Calculated properties

When a-In-Sn-O (cation ratio In:Sn = 75:25) is calculated with r²SCAN+rVV10 (remark: a learned potential made the glass; this method failed its lab check; its conductivities tend to be low), the Allen-Feldman thermal conductivity at 600 K is 0.882 W/m-K.
We ran r²SCAN with HSE06's shift on amorphous Sb30Te38Se32 (remark: a learned potential made the glass) and found that its n at 1550 nm is 4.172.
We ran r²SCAN+rVV10 on amorphous La75Mg25 oxide (remark: a learned potential made the glass; this method failed its lab check; its conductivities tend to be low) and found that its Allen-Feldman thermal conductivity at 600 K is 0.829 W/m-K.
When a-SnMgO$_x$ (Sn:Mg = 71:29) is calculated with r²SCAN with HSE06's shift (remark: a learned potential made the glass), the n at 633 nm is 1.986.
We ran r²SCAN+rVV10 on amorphous Hf41Zr39Al20 oxide (remark: a learned potential made the glass; this method failed its lab check; its conductivities tend to be low) and found that its Allen-Feldman thermal conductivity at 100 K is 0.418 W/m-K, its Allen-Feldman thermal conductivity at 150 K is 0.599 W/m-K, its Allen-Feldman thermal conductivity at 200 K is 0.738 W/m-K, its Allen-Feldman thermal conductivity at 250 K is 0.841 W/m-K, its Allen-Feldman thermal conductivity at 400 K is 1.01 W/m-K and its Allen-Feldman thermal conductivity at 500 K is 1.06 W/m-K.
We ran r2SCAN meta-GGA on Co–Si–B metallic glass (64 at.% Co, 10 at.% Si and 26 at.% B) (remark: a learned potential made the glass; this method failed its lab check) and found that its lattice thermal conductivity κ$_L$ at room temperature is 0.85 W/m-K.
We ran r²SCAN+rVV10 on a-Ge–As–Se (36 at.% Ge, 20 at.% As and 44 at.% Se) (remark: a learned potential made the glass) and found that its electronic dielectric constant is 10.6 and its static relative permittivity is 16.6.
We ran r2SCAN meta-GGA on Mg on the Ta site ($\mathrm{Mg_{Ta}}$) in a-TaO (atomic ratio Ta:O = 28.6:71.4) (site-averaged, E$_F$ at VBM, referenced to hcp Mg and bcc Ta) (remark: the same calculation in HSE06 failed its lab check; a learned potential made the glass) and found that its formation energy in charge state -1 is 7.25 eV, its formation energy in charge state -2 is 8.80 eV and its formation energy in charge state -3 is 9.67 eV.
We ran r²SCAN+rVV10 on amorphous silicon lanthanum oxide (La/(Si+La) = 0.07) (remark: a learned potential made the glass; the cells have voids; this method failed its lab check; its conductivities tend to be low) and found that its Allen-Feldman thermal conductivity at 600 K is 1.05 W/m-K.
We ran r²SCAN+rVV10 on amorphous Hf54Si24Ti11Zr11 oxide (remark: a learned potential made the glass) and found that its average BEC of Hf is 4.89 e, its average BEC of O is -2.28 e, its average BEC of Si is 3.71 e, its average BEC of Ti is 4.56 e and its average BEC of Zr is 4.99 e.
We ran HSE06 hybrid DFT on a missing In atom ($\mathrm{v_{In}}$) in a-InO (atomic ratio In:O = 40:60) (site-to-site average) (remark: this method missed its lab check; a learned potential made the glass; often inside a band) and found that its vertical (Franck–Condon) -2 → -3 transition level above the VBM is 2.97 eV and its unrelaxed charge transition level, energy below E$_{CBM}$, -2 → -3 in the -2 geometry is -0.85 eV.
We ran r2SCAN meta-GGA on a Cu interstitial ($\mathrm{Cu_{i}}$) in a-LaHfO (atomic ratio La:Hf:O = 18.2:18.2:63.6) (site-mean value, electron chemical potential at the VBM, atomic chemical potential from face-centered cubic Cu) (remark: the same calculation in HSE06 failed its lab check; a learned potential made the glass) and found that its formation energy in charge state +3 is -2.35 eV, its formation energy in charge state +2 is -2.07 eV, its formation energy in charge state +1 is -1.01 eV, its formation energy in charge state 0 is 2.85 eV and its formation energy in charge state -1 is 5.78 eV.